DFT results

I atom transfer from adsorbed SiClI to the Si-terminated C54-TiSi$_2$(111) surface, leaving SiCl*
functional: harmonic transition-state theory on optB88-vdW//rev-vdW-DF2
remark: the same calculation in rev-vdW-DF2 missed its lab check on barriers
log10 of the forward rate constant in s⁻¹ at 200 °C: 8.1
log10 of the forward rate constant in s⁻¹ at 300 °C: 8.9
log10 of the forward rate constant in s⁻¹ at 400 °C: 9.5
lg(k$_{rev}$/s⁻¹) at 300 °C, site-normalised, unit coverages: 8.7

H loss from cyclo[C(CHCH$_2$)CHCHCHCH]* to the surface, giving cyclo[C(CHCH)CHCHCHCH]* + H*, on Ru(0001)
functional: optB88-vdW//rev-vdW-DF2
remark: not checked against measurements
reaction energy with each species adsorbed separately: -0.10 eV